DFT results

- ordered Ge2.5Si0.5N4 (space group F-43m): PET-MAD-S 1.6 (machine-learned potential) shear modulus (Hill average) 185.7 GPa, Young's modulus (Hill average) 448.4 GPa, elastic constant C11 418.3 GPa, elastic constant C12 174.0 GPa, elastic constant C44 245.8 GPa
- ZnHgCdTe3 (space group P3m1): PET-MAD-S 1.6 (machine-learned potential) shear modulus (Hill average) 16.25 GPa, Young's modulus (Hill average) 43.08 GPa, elastic constant C11 65.38 GPa, elastic constant C12 29.39 GPa, elastic constant C13 26.28 GPa, elastic constant C33 74.89 GPa
- V3TiO8 (space group C2/m): SevenNet-l3i5 (machine-learned potential) shear modulus (Hill average) 84.95 GPa, Young's modulus (Hill average) 225.6 GPa, Poisson's ratio (Hill average) 0.328, longitudinal speed of sound in a polycrystal 8.723 km/s, transverse speed of sound in a polycrystal 4.412 km/s, elastic Debye temperature 674.1 K
- SnGe3Si8 (space group P3m1): GFN1-xTB (tight binding) shear modulus (Hill average) 34.63 GPa, Young's modulus (Hill average) 90.07 GPa, elastic constant C11 122.2 GPa, elastic constant C12 50.40 GPa, elastic constant C13 47.16 GPa, elastic constant C33 144.9 GPa
- NaAgH2O2 (space group P21212): DFT (PBEsol) shear modulus (Hill average) 11.88 GPa, Young's modulus (Hill average) 30.89 GPa, Poisson's ratio (Hill average) 0.300, longitudinal speed of sound in a polycrystal 3.115 km/s, transverse speed of sound in a polycrystal 1.665 km/s
- TaSbO5 (space group C2/m): SevenNet-l3i5 (machine-learned potential) shear modulus (Hill average) 75.84 GPa, Young's modulus (Hill average) 200.3 GPa, Poisson's ratio (Hill average) 0.321, longitudinal speed of sound in a polycrystal 6.684 km/s, transverse speed of sound in a polycrystal 3.436 km/s, elastic Debye temperature 473.8 K
- Ga3BP3Sb (space group Pmm2): PET-OMAD-S (machine-learned potential) shear modulus (Hill average) 45.90 GPa, Young's modulus (Hill average) 116.4 GPa
- InNO4 (space group P3121): MACE-MPA-0 (machine-learned potential) shear modulus (Hill average) 49.65 GPa, Young's modulus (Hill average) 128.3 GPa, elastic constant C11 154.9 GPa, elastic constant C12 61.58 GPa, elastic constant C13 76.72 GPa, elastic constant C33 192.9 GPa
- wurtzite InP (space group P63mc): r2SCAN meta-GGA shear modulus (Hill average) 34.44 GPa, Young's modulus (Hill average) 88.48 GPa, elastic constant C11 118.3 GPa, elastic constant C12 49.38 GPa, elastic constant C13 36.07 GPa [experimental value: InP (F-43m): Young's modulus 95 GPa (polycrystal); InP (zincblende, F-43m): shear modulus 36.5 GPa (isotropic polycrystal average)]
- cubic strontium tin oxide: LAK shear modulus (Hill average) 101.0 GPa, Young's modulus (Hill average) 252.4 GPa, elastic constant C11 313.4 GPa, elastic constant C12 94.76 GPa, elastic constant C44 95.88 GPa
- BAlAsBi (space group R3m): DFT (PBEsol) shear modulus (Hill average) 46.17 GPa, Young's modulus (Hill average) 114.4 GPa, elastic constant C11 143.7 GPa, elastic constant C12 39.30 GPa, elastic constant C13 31.34 GPa
- Ga3P2As (space group I-4m2), fixed In3P2As cell: MACE-MPA-0 (machine-learned potential) shear modulus (Hill average) 28.38 GPa, Young's modulus (Hill average) 55.52 GPa, elastic constant C11 56.96 GPa, elastic constant C12 -7.69 GPa, elastic constant C13 2.99 GPa, elastic constant C33 49.10 GPa
- GaIn2P3 (space group P3m1): DFT (PBE) shear modulus (Hill average) 35.34 GPa, Young's modulus (Hill average) 89.38 GPa, elastic constant C11 114.8 GPa, elastic constant C12 38.71 GPa, elastic constant C13 33.36 GPa
- elemental silicon-XII: GFN1-xTB (tight binding) shear modulus (Hill average) 44.58 GPa, Young's modulus (Hill average) 110.8 GPa, energy relative to the diamond structure 177.3 meV/atom, Poisson's ratio (Hill average) 0.243, Vickers hardness (empirical estimate) 6.732 GPa, longitudinal speed of sound in a polycrystal 7.481 km/s [experimental value: Si (Fd-3m): shear modulus 66.6 GPa (isotropic aggregate from single-crystal elastic constants), Poisson's ratio 0.28 (298 K), microindentation hardness 1150 kgf/mm², longitudinal speed of sound 8.4 km/s (298 K); Si (phase not stated): Young's modulus 160 GPa (polycrystal, microscale structure)]
- PbSi5N8 (space group I-4): PET-MAD-S 1.6 (machine-learned potential) shear modulus (Hill average) 117.4 GPa, Young's modulus (Hill average) 302.9 GPa, elastic constant C11 348.8 GPa, elastic constant C12 192.7 GPa, elastic constant C13 189.0 GPa, elastic constant C33 332.4 GPa
- NdMg4Ca (space group F-43m): MACE-MPA-0 (machine-learned potential) (remark: not the ground state) shear modulus (Hill average) 20.42 GPa, Young's modulus (Hill average) 50.48 GPa, elastic constant C11 55.32 GPa, elastic constant C12 20.22 GPa, elastic constant C44 22.58 GPa
- Pd2Pt3Fe (space group Pmmm): EAM (force field) shear modulus (Hill average) 63.85 GPa, Young's modulus (Hill average) 176.9 GPa
- ordered Ga0.5Al0.5NO4 (space group C2): SevenNet-0 (machine-learned potential) shear modulus (Hill average) 22.39 GPa, Young's modulus (Hill average) 55.80 GPa
- ordered H2Mg0.5Zn0.5O2 (space group C2/m): SevenNet-l3i5+D3(BJ) (machine-learned potential) shear modulus (Hill average) 38.75 GPa, Young's modulus (Hill average) 95.55 GPa, Poisson's ratio (Hill average) 0.233
- FeCoSc2O6 (space group R3): PET-OMat-S (machine-learned potential) shear modulus (Hill average) 79.03 GPa, Young's modulus (Hill average) 206.2 GPa, elastic constant C11 294.7 GPa, elastic constant C12 152.6 GPa, elastic constant C13 116.6 GPa, elastic constant C33 239.4 GPa
- Cd3SeTe2 (space group Imm2): DFT (PBEsol) shear modulus (Hill average) 14.60 GPa, Young's modulus (Hill average) 39.50 GPa, Poisson's ratio (Hill average) 0.353, longitudinal speed of sound in a polycrystal 3.332 km/s, transverse speed of sound in a polycrystal 1.588 km/s
- AlGa2BiP4 (space group Pm): PET-OMat-S (machine-learned potential) shear modulus (Hill average) 21.53 GPa, Young's modulus (Hill average) 56.68 GPa, Poisson's ratio (Hill average) 0.316, longitudinal speed of sound in a polycrystal 4.234 km/s, transverse speed of sound in a polycrystal 2.194 km/s, elastic Debye temperature 256.5 K
- AgY (space group Cmcm): PET-MAD-S 1.6 (machine-learned potential) shear modulus (Hill average) 20.49 GPa, Young's modulus (Hill average) 55.44 GPa, Poisson's ratio (Hill average) 0.353, longitudinal speed of sound in a polycrystal 3.690 km/s, transverse speed of sound in a polycrystal 1.761 km/s, elastic Debye temperature 202.4 K
- In2GaAlP4 (space group P-42m): MACE-MPA-0 (machine-learned potential) shear modulus (Hill average) 38.14 GPa, Young's modulus (Hill average) 98.87 GPa, elastic constant C11 115.7 GPa, elastic constant C12 63.12 GPa, elastic constant C13 63.88 GPa, elastic constant C33 114.9 GPa